formula  symmetry  case  experimental value  method  remark  result
GaMgTeIBr  R3m, rhombohedral  -  -  r2SCAN+rVV10  -  formation energy -1.03 eV per atom
Nb2Zn5Al  P4/mmm  -  -  r2SCAN  -  formation energy -0.27 eV per atom
hexagonal antiperovskite Ba3SbN  -  temperature: 600, bands: hse06, carriers: holes, doping: 19  -  r2SCAN's bands fitted to HSE06's (with spin-orbit coupling)  -  band gap of the bands used, in HSE06 with spin-orbit coupling 1.30 eV
ThSrAs2  Fd-3m, cubic  -  -  r2SCAN+rVV10  -  calculated band gap 0.59 eV
PtSiS  Pbca, orthorhombic  -  -  HSE06  -  calculated band gap 1.74 eV
CsK2P  P63mc  (10-11) surface  -  r2SCAN+rVV10  may be polar  surface energy 0.28 J/m²
PtPbO2  Pccm, orthorhombic  -  -  r2SCAN+rVV10  -  formation energy -0.87 eV per atom
Y2MgAg6  I4/mmm  start: r²SCAN  -  G0W0@r2SCAN  -  lifetime of electrons at 2 eV by G0W0 5.9 fs; inelastic mean free path of electrons at 2 eV by G0W0 2.3 nm; lifetime of holes at 2 eV by G0W0 6.0 fs; inelastic mean free path of holes at 2 eV by G0W0 3.6 nm; inelastic mean free path of electrons at 5 eV by G0W0 0.8 nm
MgLi2GeTe4  I-4, tetragonal  -  -  r2SCAN+rVV10  -  formation energy -0.70 eV per atom
Ni2SmB2C  I4/mmm, tetragonal  -  -  phonons alone in r2SCAN, at 300 K  -  mean free path of electrons at 300 K in r2SCAN 6.1 nm
HfZnCu2Te4  P-42m, tetragonal  -  -  HSE06  -  calculated band gap 2.25 eV
Sn24O47  Amm2  no spin  -  r2SCAN  -  formation energy -1.83 eV per atom
La2BiO2  I4/mmm  wavelength: 633, thickness: 10  -  PBEsol  -  contrast of the reflectance between polarisations at 633 nm 28 points; redness a* less yellowness b* 15
In2BaO4  Pna2_1, orthorhombic  -  -  r2SCANh, of the electrons alone, at long wavelengths  -  refractive index 1.881; birefringence 0.050
AuKS(001) surface  Ccc2, orthorhombic  -  -  r2SCAN  may be polar  surface energy 0.31 J/m²
NbTi2C2N  Immm, orthorhombic  -  -  r2SCAN  -  volume 10.3 Å³ per atom
La5Li4Se7  P-3m1, trigonal  spin-orbit: if heavy  -  phonons alone in r2SCAN, at 300 K  -  phonon-limited resistivity at 300 K in r2SCAN, with any correction for spin-orbit coupling 66.29 μΩ cm; mean free path of electrons at 300 K in r2SCAN, with any correction for spin-orbit coupling 3.8 nm
ZrRbCsTe3  P2_1/c, monoclinic  -  -  r2SCAN  -  shear modulus 5 GPa; Young's modulus 15 GPa
Ti5Pt3  P63/mcm  -  -  r2SCAN, from the Fermi surface  -  mean plasma frequency 1.84 eV
TaHfZn3N5  P2_1, monoclinic  -  -  r2SCAN  -  density 8.06 g/cm³; energy above competing phases 19 meV/atom; cohesive energy 5.13 eV/atom
Ta2Ni4O9  P-3c1, trigonal  -  -  r2SCAN+U  without scattering by spins  lattice thermal conductivity along a at 300 K by the Boltzmann equation in r2SCAN+U 8.19 W/(m K); lattice thermal conductivity along b at 300 K by the Boltzmann equation in r2SCAN+U 8.19 W/(m K); lattice thermal conductivity along c at 300 K by the Boltzmann equation in r2SCAN+U 8.11 W/(m K); lattice thermal conductivity in its best direction at 300 K by the Boltzmann equation in r2SCAN+U 8.19 W/(m K); mean lattice thermal conductivity with one isotope of each element at 300 K by the Boltzmann equation in r2SCAN+U 8.24 W/(m K)
Y6Ca2SbSe7  R-3m, rhombohedral  -  -  r2SCAN, for the best-conducting or the mean polarisation  above a zero of ε1 at 1.96 eV that is too damped to count  energy of the lowest plasmon for the best-conducting or the mean polarisation 16.18 eV
CuBaO2  Cmcm, orthorhombic  -  -  r2SCANh  -  net magnetic moment 0.00 μB per atom
ordered CuAlTe1.5Se0.5  C2, monoclinic  -  -  r2SCAN+rVV10  -  lattice thermal conductivity along a at 300 K by the Boltzmann equation in r2SCAN 8.66 W/(m K); lattice thermal conductivity along b at 300 K by the Boltzmann equation in r2SCAN 8.02 W/(m K); lattice thermal conductivity along c at 300 K by the Boltzmann equation in r2SCAN 8.49 W/(m K); free path beyond which half of the heat is carried at 300 K by the Boltzmann equation in r2SCAN 152.8 nm; mean lattice thermal conductivity with one isotope of each element at 300 K by the Boltzmann equation in r2SCAN 8.57 W/(m K); share of the heat-carrying phonons' scattering that is by four-phonon collisions at 300 K by the Boltzmann equation in r2SCAN 14.8 %
NbTi7N8  Fm-3m, cubic  -  -  isotropic Eliashberg theory in r2SCAN  -  superconducting temperature by isotropic Eliashberg theory 18.3 K
Sc6WO12  R-3  (0001) surface  -  r2SCAN  -  surface energy 0.89 J/m²
BeLa2O4  Pnma, orthorhombic  -  -  r2SCAN  -  bulk modulus 100 GPa
alpha-GeS(100) surface  -  -  -  r2SCAN+D4  -  surface energy 0.23 J/m²
cassiterite (SnO2)  -  -  formation enthalpy -138.8 kcal/mol (rutile)  r2SCAN  -  formation energy -1.87 eV per atom
Al8Ga2TcNb  P312, trigonal  -  -  r2SCAN  -  bulk modulus 125 GPa
Mn2Ni8Ga3Al2Si  P4mm  (100) surface  -  r2SCAN  -  surface energy 1.56 J/m²
Fe2CuSe3  Pnma, orthorhombic  gap: HSE06, wavelength: 193, period: 100, width: 30, height: 150  -  an index that was given by hand  with an index that was given by hand  wire-grid extinction ratio at 193 nm 52.9 dB; wire-grid transmittance at 193 nm 28 %; film's refractive index n at 193 nm 2.23; film's extinction coefficient k at 193 nm 1.15